Formula & System & Functional & Remark & Result \\
\hline
amorphous SiO2 with 4.1 OH per nm² & reaction O-SiCl3* + H2O → O-SiCl2(OH)* + HCl (co-reactant's ligand exchange; following O-H* + SiCl4 → O-SiCl3* + HCl; the grafted Si is bonded to one O of the surface), 1.45 nm² cell & r2SCAN+rVV10 & this method missed its lab check on barriers; a higher saddle may lie on the way; one patch of a glass that a learned potential made & energy barrier measured from the adsorbed state 0.70 eV; ΔE$_{TS}$ with reactants at infinite separation as reference 0.15 eV; reverse reaction barrier relative to the adsorbed product state 0.65 eV \\
H/Si(110) surface, H-covered everywhere but the reaction site & reaction Sb(CH3)3(g) → Sb(CH3)2* + CH3* (dissociative adsorption) at two bonded surface atoms (bare Si and bare Si), 1.25 nm² surface cell & rev-vdW-DF2//r2SCAN+rVV10 & r2SCAN+rVV10 missed its lab check on barriers & energy barrier measured from the adsorbed state 1.75 eV; ΔE$_{TS}$ with reactants at infinite separation as reference 0.60 eV; backward reaction barrier 3.04 eV \\